Computed values

kotulskite (PdTe), substitutional P impurity at the Te site, substituted fraction x = 1/16; PET-OMAD-S (machine-learned potential); substitution energy E_sub: 0.45 eV
MgPt7Ge2Bi2 in Fmmm, Ga substituting for Ge, 1 in 4; DFT (r2SCAN); substitution energy E_sub: 0.19 eV
LiNbO3-type ZnGeO₃, substitutional Nb impurity at the Ge site, substituted fraction x = 1/8; hybrid DFT (HSE06) (remark: doubtful: it includes the strain energy of another functional's geometry); substitution energy E_sub: -2.23 eV
Ag₃PS₄ in Pmn2₁, no. 31, substitutional Ga impurity at the Ag site (site 1 of 2), substituted fraction x = 1/12; hybrid DFT (HSE06); substitution energy E_sub: 0.32 eV
Mn₆CN₂ in P-31m, no. 162, substitutional S impurity at the N site, substituted fraction x = 1/6; SOGGA (remark: doubtful: it includes the strain energy of another functional's geometry); substitution energy E_sub: 2.12 eV
WFeCo2 in P4/mmm, Ru substituting for Fe, 1 in 8; MS-B86bl (remark: doubtful: it includes the strain energy of another functional's geometry); substitution energy E_sub: -0.02 eV
thallium tin bromide (TlSn₂Br₅) in Fmmm, no. 69, substitutional In impurity at the Sn site, substituted fraction x = 1/8; DFT-PBEsol; substitution energy E_sub: 0.73 eV
beryllium cadmium zinc sulfide (BeCdZn₂S₄) in R3m, no. 160, substitutional N impurity at the S site (next to 1 Be and 3 Zn), substituted fraction x = 1/16; DFT (r2SCAN); substitution energy E_sub: 2.87 eV
RuTlOCl₄, substitutional S impurity at the Cl site in a sheet, substituted fraction x = 1/16; DFT (r2SCAN); substitution energy E_sub: 1.36 eV
permingeatite (Cu₃SbSe₄), substitutional P impurity at the Sb site, substituted fraction x = 1/4; DFT (r2SCAN); substitution energy E_sub: 0.45 eV
As₂Se₃ in C2/m, no. 12, substitutional vanadium impurity at the As site (3-fold site), substituted fraction x = 1/12; MACE-MPA-0 (machine-learned potential) (remark: doubtful: it includes the strain energy of another functional's geometry); substitution energy E_sub: -0.85 eV
rhombohedral Al4C3 in R-3m, Li substituting for Al (site 2 of 2), 1 in 16; DFT (r2SCAN); substitution energy E_sub: 2.18 eV
Ti₅Ga₂Sn intermetallic in Fmmm, no. 69, substitutional Sb impurity at the Sn site, substituted fraction x = 1/4; r2SCAN-L (remark: doubtful: it includes the strain energy of another functional's geometry); substitution energy E_sub: -0.70 eV
Zr₃AlC₂ MAX phase, substitutional Y impurity at the Zr site (6-fold site), substituted fraction x = 1/18; DFT (r2SCAN); substitution energy E_sub: 1.46 eV
MgZr₂In intermetallic in P4/mmm, no. 123, substitutional Zn impurity at the Mg site, substituted fraction x = 1/8; DFT (r2SCAN); substitution energy E_sub: -0.32 eV
ScZr₅Ru₄ intermetallic in P4/mmm, no. 123, substitutional Na impurity at the Zr site (site 3 of 3), substituted fraction x = 1/20; r2SCAN+SOC (remark: doubtful: it includes the strain energy of another functional's geometry); substitution energy E_sub: 2.74 eV
ZrZnInAl intermetallic in Pmmm, no. 47, substitutional Ag impurity at the In site, substituted fraction x = 1/8; BEEF-vdW (remark: doubtful: it includes the strain energy of another functional's geometry); substitution energy E_sub: -0.18 eV
In₇PAs₆ in P1, no. 1, substitutional Sb impurity at the As site (site 2 of 6), substituted fraction x = 1/12; DFT-PBEsol; substitution energy E_sub: 0.38 eV
yttrium aluminum nitride (Y₃AlN) in Pm-3m, no. 221, substitutional Si impurity at the Al site, substituted fraction x = 1/8; r2SCAN+SOC; substitution energy E_sub: -0.01 eV
TaNb2MoC2 in P3m1, Zr substituting for Ta, 1 in 4; DFT-PBEsol; substitution energy E_sub: 0.11 eV
AgBC₄N₄ in P-43m, no. 215, substitutional Zn impurity at the N site, substituted fraction x = 1/16; DFT-PBEsol; substitution energy E_sub: 5.29 eV
copper gallium tungsten oxide (CuGaW₂O₈) in C2/c, no. 15, substitutional N impurity at the O site (next to 1 Cu and 2 W), substituted fraction x = 1/32; DFT (r2SCAN); substitution energy E_sub: 3.26 eV
iridium oxide (IrO₂) in Pa-3, no. 205, substitutional N impurity at the O site, substituted fraction x = 1/16; DFT (r2SCAN); substitution energy E_sub: 1.92 eV
Ta₆CoSn₂ intermetallic in P31m, no. 157, substitutional Pb impurity at the Sn site, substituted fraction x = 1/6; DFT (r2SCAN); substitution energy E_sub: 1.12 eV
CdHgSSe in Pm, no. 6, substitutional Mg impurity at the Cd site (site 1 of 2), substituted fraction x = 1/8; SG4 (remark: doubtful: it includes the strain energy of another functional's geometry); substitution energy E_sub: -1.33 eV
hafnium zirconium nitride (Hf₂Zr₂N₃) in P-1, no. 2, substitutional O impurity at the N site (next to 2 Hf and 4 Zr), substituted fraction x = 1/12; DFT-PBEsol; substitution energy E_sub: -1.28 eV
zirconium ruthenium telluride (Zr₆RuTe₂) in P31m, no. 157, substitutional P impurity at the Te site, substituted fraction x = 1/6; SevenNet-l3i5 (machine-learned potential); substitution energy E_sub: -1.28 eV
Hf7TiC8 in R-3m, W substituting for Hf (site 2 of 4), 1 in 21; DFT-PBEsol; substitution energy E_sub: 1.63 eV
CSi₇ in P-4m2, no. 115, substitutional P impurity at the Si site (site 2 of 4), substituted fraction x = 1/28; DFT (r2SCAN); substitution energy E_sub: 0.66 eV
gamma-Ag₃SI, substitutional Te impurity at the I site, substituted fraction x = 1/9; optB88-vdW (remark: doubtful: it includes the strain energy of another functional's geometry); substitution energy E_sub: 1.33 eV
Cu₂HgSiS₄ in Pmn2₁, no. 31, substitutional Sn impurity at the Hg site, substituted fraction x = 1/4; MACE-MPA-0 (machine-learned potential); substitution energy E_sub: -0.03 eV
Na₂TlPO₄ in I-42m, no. 121, substitutional S impurity at the O site, substituted fraction x = 1/16; DFT (r2SCAN) (remark: doubtful); substitution energy E_sub: 2.63 eV